{"compound": "Cl6 Ir1 Ni1 Tl1", "space_group": "P312", "method": "r2SCAN+U+rVV10 shifted to the HSE06 gap", "energy at which direct absorption first reaches 1 per micrometre [eV]": 3.42, "calculated optical absorption onset relative to Eg [eV]": 0.08, "energy at which direct absorption first reaches 10 per micrometre [eV]": 3.65, "absorption coefficient at 589 nm from direct transitions [per μm]": 0.00, "maximum theoretical PV efficiency for a 0.5-micrometer-thick absorber (direct absorption only) [%]": 1.6}
{"compound": "Mg3 O24 P6 V4", "space_group": "P-1", "method": "r2SCAN+U shifted to the HSE06 gap", "energy at which direct absorption first reaches 1 per micrometre [eV]": 3.28, "calculated optical absorption onset relative to Eg [eV]": 0.00, "energy at which direct absorption first reaches 10 per micrometre [eV]": 4.91, "absorption coefficient at 589 nm from direct transitions [per μm]": 0.00, "maximum theoretical PV efficiency for a 0.5-micrometer-thick absorber (direct absorption only) [%]": 1.5}
{"compound": "Cr1 F1 Li2 O2", "space_group": "P-3m1", "method": "r2SCAN+U shifted to the HSE06 gap", "energy at which direct absorption first reaches 1 per micrometre [eV]": 5.19, "calculated optical absorption onset relative to Eg [eV]": 0.02, "energy at which direct absorption first reaches 10 per micrometre [eV]": 5.51, "absorption coefficient at 589 nm from direct transitions [per μm]": 0.00, "maximum theoretical PV efficiency for a 0.5-micrometer-thick absorber (direct absorption only) [%]": 0.0}
{"compound": "Hf1 O9 Sr3 Ti2", "space_group": "P-3m1", "method": "r2SCAN shifted to the HSE06 gap", "energy at which direct absorption first reaches 1 per micrometre [eV]": 4.15, "calculated optical absorption onset relative to Eg [eV]": 0.36, "energy at which direct absorption first reaches 10 per micrometre [eV]": 4.45, "absorption coefficient at 589 nm from direct transitions [per μm]": 0.00, "maximum theoretical PV efficiency for a 0.5-micrometer-thick absorber (direct absorption only) [%]": 0.0}
{"compound": "C3H8MgN2O6", "space_group": "P212121", "method": "r2SCAN+rVV10 shifted to the HSE06 gap", "energy at which direct absorption first reaches 1 per micrometre [eV]": 6.93, "calculated optical absorption onset relative to Eg [eV]": 0.11, "energy at which direct absorption first reaches 10 per micrometre [eV]": 7.26, "absorption coefficient at 589 nm from direct transitions [per μm]": 0.00, "maximum theoretical PV efficiency for a 0.5-micrometer-thick absorber (direct absorption only) [%]": 0.0}
{"compound": "As1 F5 Tl2", "space_group": "Cmcm", "method": "r2SCAN+rVV10 shifted to the HSE06 gap", "energy at which direct absorption first reaches 1 per micrometre [eV]": 4.93, "calculated optical absorption onset relative to Eg [eV]": 0.22, "energy at which direct absorption first reaches 10 per micrometre [eV]": 5.07, "absorption coefficient at 589 nm from direct transitions [per μm]": 0.00, "maximum theoretical PV efficiency for a 0.5-micrometer-thick absorber (direct absorption only) [%]": 0.0}
{"compound": "F1 K2 O2 Rh1", "space_group": "P-3m1", "method": "r2SCAN shifted to the HSE06 gap", "energy at which direct absorption first reaches 1 per micrometre [eV]": 3.69, "calculated optical absorption onset relative to Eg [eV]": 0.46, "energy at which direct absorption first reaches 10 per micrometre [eV]": 3.69, "absorption coefficient at 589 nm from direct transitions [per μm]": 0.00, "maximum theoretical PV efficiency for a 0.5-micrometer-thick absorber (direct absorption only) [%]": 0.5}
{"compound": "C5H4LiNO3S", "space_group": "P-1", "method": "r2SCAN+rVV10 shifted to the HSE06 gap", "energy at which direct absorption first reaches 1 per micrometre [eV]": 5.22, "calculated optical absorption onset relative to Eg [eV]": 0.02, "energy at which direct absorption first reaches 10 per micrometre [eV]": 5.33, "absorption coefficient at 589 nm from direct transitions [per μm]": 0.00, "maximum theoretical PV efficiency for a 0.5-micrometer-thick absorber (direct absorption only) [%]": 0.0}
{"compound": "Mg1 Ni1 O6 Y2", "space_group": "P21/c", "method": "r2SCAN+U shifted to the HSE06 gap", "energy at which direct absorption first reaches 1 per micrometre [eV]": 3.22, "calculated optical absorption onset relative to Eg [eV]": 0.22, "energy at which direct absorption first reaches 10 per micrometre [eV]": 3.33, "absorption coefficient at 589 nm from direct transitions [per μm]": 0.00, "maximum theoretical PV efficiency for a 0.5-micrometer-thick absorber (direct absorption only) [%]": 2.5}
{"compound": "Br1 Lu3 O4", "space_group": "Cmcm", "method": "r2SCAN shifted to the HSE06 gap", "energy at which direct absorption first reaches 1 per micrometre [eV]": 5.96, "calculated optical absorption onset relative to Eg [eV]": 0.24, "energy at which direct absorption first reaches 10 per micrometre [eV]": 6.60, "absorption coefficient at 589 nm from direct transitions [per μm]": 0.00, "maximum theoretical PV efficiency for a 0.5-micrometer-thick absorber (direct absorption only) [%]": 0.0}
{"compound": "K3 Na2 O6 Tc1", "space_group": "C2/m", "method": "r2SCAN shifted to the HSE06 gap", "energy at which direct absorption first reaches 1 per micrometre [eV]": 2.98, "calculated optical absorption onset relative to Eg [eV]": 0.27, "energy at which direct absorption first reaches 10 per micrometre [eV]": 3.28, "absorption coefficient at 589 nm from direct transitions [per μm]": 0.00, "maximum theoretical PV efficiency for a 0.5-micrometer-thick absorber (direct absorption only) [%]": 4.6}
{"compound": "Cl1 Cr1 O3 Sr2", "space_group": "P4/nmm", "method": "r2SCAN+U shifted to the HSE06 gap", "energy at which direct absorption first reaches 1 per micrometre [eV]": 4.08, "calculated optical absorption onset relative to Eg [eV]": 0.22, "energy at which direct absorption first reaches 10 per micrometre [eV]": 4.81, "absorption coefficient at 589 nm from direct transitions [per μm]": 0.00, "maximum theoretical PV efficiency for a 0.5-micrometer-thick absorber (direct absorption only) [%]": 0.0}
{"compound": "Ca4 Na3 O15 P3 Te1", "space_group": "P63", "method": "r2SCAN shifted to the HSE06 gap", "energy at which direct absorption first reaches 1 per micrometre [eV]": 6.26, "calculated optical absorption onset relative to Eg [eV]": 0.00, "energy at which direct absorption first reaches 10 per micrometre [eV]": 6.75, "absorption coefficient at 589 nm from direct transitions [per μm]": 0.00, "maximum theoretical PV efficiency for a 0.5-micrometer-thick absorber (direct absorption only) [%]": 0.0}
{"compound": "(NH4)3Ga2(PO4)3", "space_group": "C2/c", "method": "r2SCAN shifted to the HSE06 gap", "energy at which direct absorption first reaches 1 per micrometre [eV]": 7.35, "calculated optical absorption onset relative to Eg [eV]": 1.10, "energy at which direct absorption first reaches 10 per micrometre [eV]": 8.03, "absorption coefficient at 589 nm from direct transitions [per μm]": 0.00, "maximum theoretical PV efficiency for a 0.5-micrometer-thick absorber (direct absorption only) [%]": 0.0}
{"compound": "C7H5N4Tl", "space_group": "C2/c", "method": "r2SCAN+rVV10 shifted to the HSE06 gap", "energy at which direct absorption first reaches 1 per micrometre [eV]": 4.34, "calculated optical absorption onset relative to Eg [eV]": 0.04, "energy at which direct absorption first reaches 10 per micrometre [eV]": 4.38, "absorption coefficient at 589 nm from direct transitions [per μm]": 0.00, "maximum theoretical PV efficiency for a 0.5-micrometer-thick absorber (direct absorption only) [%]": 0.0}
{"compound": "Al1 Be1 F5", "space_group": "C2/c", "method": "r2SCAN shifted to the HSE06 gap", "energy at which direct absorption first reaches 1 per micrometre [eV]": 11.25, "calculated optical absorption onset relative to Eg [eV]": 0.58, "energy at which direct absorption first reaches 10 per micrometre [eV]": 11.56, "absorption coefficient at 589 nm from direct transitions [per μm]": 0.00, "maximum theoretical PV efficiency for a 0.5-micrometer-thick absorber (direct absorption only) [%]": 0.0}